Simulation summary

oxygen interstitial (O_i) in a-InGaZnO4 quenched at a rate of 3 K/ps (at a site where it rests at charge 0 as a peroxide ion, with O bonded to Ga at 2.02 Å, In at 2.22 Å, and O bonded to In at 2.16 Å, In at 2.24 Å) was studied in HSE06 (remark: a learned potential made the glass; not checked against measurements, and a related check on crystals missed; the RPA puts such levels lower in energy; one site in one model), where its (0/2−) thermodynamic transition level below the conduction band edge equals 1.02 eV.